First-principles data

Mo4Rh8Co3Ni (space group Cm), -1% biaxial strain in the (010) plane
functional: MACE-MPA-0 (machine-learned potential)
strain-induced change in total energy: 4.708 meV/atom
half-trace of the in-plane stress tensor (compression negative): -5.678 GPa

La9Co2NiBi3 (space group P-3m1), -1.2% uniaxial strain along [1-100]
functional: r²SCAN
strain-induced change in total energy: 0.612 meV/atom
uniaxial stress σ (positive in tension): -0.539 GPa

Tl<sub>2</sub>BaO<sub>4</sub> (space group Cmcm), +1.5% uniaxial strain along [001], other dimensions held
functional: r²SCAN
strain-induced change in total energy: 1.585 meV/atom
uniaxial stress σ (positive in tension): 2.502 GPa

GaCsSe<sub>3</sub> (space group Cc), +3% shear strain between [100] and [010]
functional: PET-OMat-S (machine-learned potential)
strain-induced change in total energy: 0.323 meV/atom
shear stress component: 0.117 GPa

ordered Hf<sub>0.5</sub>Zr<sub>0.5</sub>V<sub>3</sub>Ge<sub>2</sub> (space group Amm2), -1.2% biaxial strain in the (001) plane
functional: PBEsol
strain-induced change in total energy: 4.335 meV/atom
half-trace of the in-plane stress tensor (compression negative): -3.682 GPa

BiN2F5 (space group Immm), -1.5% biaxial strain in the (100) plane
functional: r²SCAN+D3(BJ)
strain-induced change in total energy: 1.769 meV/atom
half-trace of the in-plane stress tensor (compression negative): -0.355 GPa

ordered In<sub>0.875</sub>Ga<sub>0.125</sub>Sb (space group P-4m2), -0.8% uniaxial strain along [110]
functional: r²SCAN
strain-induced change in total energy: 0.220 meV/atom
uniaxial stress σ (positive in tension): -0.283 GPa

GaCdPd<sub>10</sub>As<sub>2</sub> (space group Pmmm), +0.5% biaxial strain in the (100) plane
functional: PET-OMAD-S (machine-learned potential)
strain-induced change in total energy: 0.455 meV/atom
half-trace of the in-plane stress tensor (compression negative): 0.915 GPa

CH3F2NOS (space group P-1), +1% biaxial strain in the (100) plane
functional: MACE-MPA-0+D3(BJ) (machine-learned potential)
remark: doubtful: it relaxed to a cell whose proportions differ from the given one's by over 8%
strain-induced change in total energy: 0.180 meV/atom
half-trace of the in-plane stress tensor (compression negative): 0.234 GPa

nickel (space group Fm-3m), +1% biaxial strain in the (110) plane
functional: ADP (force field)
strain-induced change in total energy: 2.418 meV/atom
half-trace of the in-plane stress tensor (compression negative): 3.508 GPa

Pt6GeSi2 (space group Fmmm), -0.8% biaxial strain in the (001) plane
functional: PET-OMAD-S (machine-learned potential)
strain-induced change in total energy: 2.123 meV/atom
half-trace of the in-plane stress tensor (compression negative): -2.628 GPa

hexagonal Gd2O3 (space group P-3m1), -0.8% biaxial strain in the (11-20) plane
functional: PET-OMat-S (machine-learned potential)
strain-induced change in total energy: 1.083 meV/atom
half-trace of the in-plane stress tensor (compression negative): -1.431 GPa

In2Ga3As4Sb (space group I-4m2), +1% uniaxial strain along [100]
functional: PBEsol
strain-induced change in total energy: 0.604 meV/atom
uniaxial stress σ (positive in tension): 0.810 GPa

SnCoLa<sub>5</sub> (space group P4/mmm), -3.6% biaxial strain in the (001) plane
functional: PBEsol
strain-induced change in total energy: 19.11 meV/atom
half-trace of the in-plane stress tensor (compression negative): -3.057 GPa

Sn<sub>2</sub>SrRb<sub>2</sub>S<sub>4</sub> (space group C2/m), +2% biaxial strain in the (001) plane, other dimensions held
functional: PBEsol
strain-induced change in total energy: 4.263 meV/atom
half-trace of the in-plane stress tensor (compression negative): 1.163 GPa

ordered Hf<sub>0.5</sub>Ti<sub>0.5</sub>GeO<sub>4</sub> (space group I-4), +0.8% biaxial strain in the (001) plane
functional: PET-MAD-S 1.6 (machine-learned potential)
strain-induced change in total energy: 1.949 meV/atom
half-trace of the in-plane stress tensor (compression negative): 3.899 GPa

Pb7S3SeTe3 (space group R3m), -1.5% biaxial strain in the (10-10) plane
functional: r²SCAN
strain-induced change in total energy: 3.576 meV/atom
half-trace of the in-plane stress tensor (compression negative): -1.249 GPa

ordered Zr<sub>0.75</sub>Ti<sub>0.25</sub>O<sub>2</sub> (space group P-43m), +2.4% biaxial strain in the (001) plane
functional: MACE-MPA-0 (machine-learned potential)
strain-induced change in total energy: 15.12 meV/atom
half-trace of the in-plane stress tensor (compression negative): 8.701 GPa

Pb<sub>4</sub>SnS<sub>2</sub>Te<sub>3</sub> (space group I4mm), +1.6% biaxial strain in the (001) plane
functional: PBEsol
strain-induced change in total energy: 5.867 meV/atom
half-trace of the in-plane stress tensor (compression negative): 1.911 GPa

ordered Sn<sub>0.4</sub>Si<sub>0.2</sub>Ge<sub>0.4</sub> (space group R3m), -1.2% biaxial strain in the (0001) plane
functional: GFN1-xTB (tight binding)
strain-induced change in total energy: 2.079 meV/atom
half-trace of the in-plane stress tensor (compression negative): -1.052 GPa

Ni<sub>2</sub>Co<sub>2</sub>Fe (space group R3m), +1.5% biaxial strain in the (0001) plane
functional: MACE-MPA-0 (machine-learned potential)
strain-induced change in total energy: 5.724 meV/atom
half-trace of the in-plane stress tensor (compression negative): 5.269 GPa

Sr3V2O8 (space group R-3m), +2% biaxial strain in the (10-10) plane, other dimensions held
functional: r²SCAN
strain-induced change in total energy: 7.162 meV/atom
half-trace of the in-plane stress tensor (compression negative): 4.152 GPa

GaTi<sub>2</sub>C MAX phase, +2.4% uniaxial strain along [0001], other dimensions held
functional: PET-OMAD-S (machine-learned potential)
strain-induced change in total energy: 5.741 meV/atom
uniaxial stress σ (positive in tension): 5.653 GPa

Pt<sub>3</sub>Sc<sub>2</sub>Ca (space group P4/mmm), -1.5% uniaxial strain along [001]
functional: MACE-MPA-0 (machine-learned potential)
strain-induced change in total energy: 1.369 meV/atom
uniaxial stress σ (positive in tension): -1.507 GPa